We ran WC on FeBiTe [P2_1/c, #14] (remark: doubtful: the gap is so narrow that the bands may be inverted) and found that its hole mass (harmonic mean over directions) is 0.652 m_e.
When TaV5Rh2 [P-4m2] is calculated with r²SCAN, the lattice constant a is 4.807 Å, the lattice constant c is 4.872 Å, the density is 9.461 g/cm³, the mean distance to the nearest neighbour is 2.475 Å, the shortest distance from Rh to its first shell of neighbours is 2.684 Å and the longest distance from Rh to its first shell of neighbours is 2.755 Å.
When CAuClSe [Cmcm, #63] ((010)-plane biaxial strain: -1%) is calculated with HSE06+D3, the calculated band gap is 2.94 eV.
We ran r²SCAN on Sr2Cu2BiSb [P-4m2] (on the lattice of Ca2Cu2BiSb) and found that its mean distance to the nearest neighbour is 2.832 Å and its mean distance from the Sr site to its 4 nearest neighbours is 2.845 Å.
When ZrTaN2 [Pmma] (on the lattice of TaNbN2) is calculated with r²SCAN, the mean distance to the nearest neighbour is 2.204 Å and the mean distance from the Zr site to its 6 nearest neighbours is 2.209 Å.
We ran LDA on Al2Ge2O7 [C2/m, #12] (under an applied pressure of 9 GPa) (remark: doubtful) and found that its hole mass (harmonic mean over directions) is 1.849 m_e.
When Ca2Pt2Li [Immm, #71] is calculated with PBEsol, the density of states within about 0.2 eV of the Fermi level is 0.339 states/eV per atom, the shear modulus (Hill average) is 32.08 GPa, the Young's modulus (Hill average) is 83.61 GPa, the Poisson's ratio (Hill average) is 0.303, the longitudinal speed of sound in a polycrystal is 3.813 km/s and the transverse speed of sound in a polycrystal is 2.026 km/s.
When C18H16S2 [P2_1/c, #14] (under an applied pressure of 1.5 GPa) is calculated with SCC-DFTB+LJ (tight binding) (remark: doubtful), the electron effective mass is 6.68 m_e.
When YRu [P6_3/mmc, #194] is calculated with PET-OMat-S (machine-learned potential), the volume is 23.2 Å³/atom.
We ran PBEsol on Ba2SrZr2PbO9 [P-3m1] and found that its calculated band gap is 3.00 eV.
We ran PBEsol on Pb2NiF6 [P-3m1, #164] and found that its magnetic moment is 0.22 μB/atom.
When BaPtCdGa2 [I-4m2, #119] (uniaxial [110] strain of -2.25%, laterally clamped) is calculated with LDA, the density of states within about 0.2 eV of the Fermi level is 0.647 states/eV per atom.
When MnVSe3 [P2_1/m, #11] is calculated with HISS, the magnetic moment is 0.00 μB/atom.
We ran rev-vdW-DF2 on HgTcF6 [C2/m, #12] (applied [001]–[010] shear of +3.38%) and found that its energy relative to the unstrained cell is -0.578 meV/atom and its shear stress is -0.053 GPa.
We ran MACE-MPA-0 (machine-learned potential) on Sc2Rh4PbAl [P4/mmm] and found that its bulk modulus is 159 GPa.
When LiNbO3-type ZnTiO3 [R3c] (+2.25% shear strain between [0001] and [1-100]) is calculated with HSE06+BSE, the binding energy of the lowest direct exciton is 0.433 eV and the refractive index at 589 nm with excitons is 2.436.
When Sr3Li4Si2 [C2/m, #12] is calculated with r²SCAN, the mean distance from the Li site to its 3 nearest neighbours is 2.863 Å.
We ran PBEsol on LaIn2BiSe4 [P2/m] and found that its shear modulus (Hill average) is 19.08 GPa, its Young's modulus (Hill average) is 49.17 GPa, its Poisson's ratio (Hill average) is 0.288, its longitudinal speed of sound in a polycrystal is 3.175 km/s, its transverse speed of sound in a polycrystal is 1.731 km/s and its elastic Debye temperature is 186.8 K.
When VCu [Pm-3m, #221] is calculated with PBEsol, the formation energy is 0.30 eV/atom.
When C6H8Cl2N2Ni [P2/c, #13] is calculated with PBEsol (remark: doubtful), the hole mass (harmonic mean over directions) is 2.551 m_e.
We ran MACE-MPA-0 (machine-learned potential) on Cu2FeGeSe4 [Pmn2_1, #31] (remark: not the ground state) and found that its lowest optical phonon at the zone centre (negative if imaginary) is 45.47 cm⁻¹.
When TiFe4In [F-43m, #216] is calculated with LDA (remark: doubtful), the volume is 12.3 Å³/atom.
When Sc3SnN2 [P6_3/mmc, #194] is calculated with r²SCAN+D3(BJ), the formation energy is -1.77 eV/atom.
We ran LDA on Mn2CoGe [P4/mmm, #123] and found that its calculated band gap is 0.00 eV.